First-principles data

crystal, space group, system, method, remark, surface formation energy [J/m²]
IrAu8, I4/mmm, "(110) surface, thickness t = 12.2 Å", DFT-PBEsol, -, 1.2
RbCuO2, C2/c, "(100) surface, thickness t = 9.6 Å", PBEsol+U+D3, doubtful: it includes the strain energy of another functional's geometry, 0.7
TaNb11, Immm, "(001) surface, thickness t = 14.8 Å", DFT-PBEsol, -, 2.6
LaPtPdIn, P63mc, "(10-10) surface, thickness t = 8.0 Å", PET-OMAD-S (machine-learned potential), -, 1.3
TaNb4, I4/m, "(001) surface, thickness t = 9.8 Å", DFT-PBEsol, -, 2.6
Ba2InO3Cl, P4/nmm, "(100) surface, thickness t = 8.4 Å", DFT-r2SCAN, -, 0.7
Au2Cu3InSn6, R-3, "(11-20) surface, thickness t = 11.2 Å", DFT-r2SCAN, -, 0.6
Zr6PdTe2, P-62m, "(10-10) surface, 20.0 Å film", HISS, doubtful: it includes the strain energy of another functional's geometry, 1.5
La2NiS, Cmcm, "(001) surface, 4.1 Å film", SevenNet-0 (machine-learned potential), -, 0.8
LaAgInGa, F-43m, "(110) surface, 10.0 Å film", DFT-HSE06, doubtful: it includes the strain energy of another functional's geometry, 0.7
Cd3ZnS3Se, Cm, "(010) surface, 8.1 Å film", DFT-PBEsol, -, 0.3
Sc2TiRu3Si3, Amm2, "(010) surface, 11.6 Å film", DFT-HSE06, doubtful: it includes the strain energy of another functional's geometry, 2.4
Y2ScIn2, P4/mbm, "(100) surface, thickness t = 15.6 Å", DFT-r2SCAN, -, 1.4
InGaAsSb, P2221, "(110) surface, thickness t = 13.0 Å", HSE12+SOC, doubtful: it includes the strain energy of another functional's geometry, 0.5
La2BiTe, I41/amd, "(101) surface, thickness t = 11.6 Å", DFT-PBEsol, -, 0.8
Ti3Sb, Pm-3m, "(111) surface, thickness t = 7.1 Å", DFT-r2SCAN, -, 1.4